{"compound": "hole polaron in MgO strained by −2% and −1%", "method": "PBEsol with a tuned U", "self-trapping energy [eV]": 0.185, "hopping barrier [eV]": 0.362}